Within r²SCAN, Li7SbO6 in R3, No. 146 is found to have a density ρ of 3.44 g cm⁻³, a ΔE vs. competing phases of 23 meV per atom and a cohesive energy per atom of 4.19 eV atom⁻¹.
Within r²SCAN, Y3ZrRh4 in P4/mmm, No. 123 is found to have a magnetic moment per atom of 0.00 Bohr magnetons per atom.
RbCrS2 in R-3m, No. 166 (start: HSE06) was studied in G0W0 from HSE06, where its G₀W₀(HSE06) fundamental gap equals 3.27 eV, its minimum direct quasiparticle gap within a single spin channel (G_0W_0, HSE06 starting point) equals 3.50 eV, its CBM spin splitting ΔE_CBM (G₀W₀/HSE06) equals 0.19 eV and its valence band edge spin splitting (HSE06+G0W0) equals 0.17 eV.
bismuth(III) oxide in C2, No. 5 was studied in r²SCAN+D4, where its magnetic moment per atom equals 0.00 Bohr magnetons per atom.
NaSmO2 in C2/c, No. 15 was studied in HSE, where its average volume per atom equals 14.7 Å3/atom.
YZrAs4 in P21/m, No. 11 was studied in r²SCAN, where its calculated bandgap energy equals 0.00 eV.
VWP2 in P63/mmc, No. 194 was studied in r²SCAN, where its ΔHf equals -0.71 eV atom⁻¹.
KLi2BAs2 in I4/mmm, No. 139 was studied in HSE, where its calculated smallest direct band-gap energy Eg,dir equals 2.02 eV.
Within r²SCAN fit to orders, Cd2Cr3RhSe8 in C2/c, No. 15 (transition: Curie) is found to have a Curie-Weiss temperature from energy mapping of 176 K.
Within GGA-PBE, Li8Al3As in I-4m2, No. 119 is found to have a ΔHf of -0.33 eV atom⁻¹.
Within HSE, lithium cobalt arsenate in P21/c, No. 14 is found to have a calculated smallest direct band-gap energy Eg,dir of 4.12 eV and a density ρ of 4.45 g cm⁻³.
Within HSE, Cs2LuAlO4 in I-4, No. 82 is found to have a calculated smallest direct band-gap energy Eg,dir of 5.00 eV, a density ρ of 5.54 g cm⁻³ and a ΔE vs. competing phases of 18 meV per atom.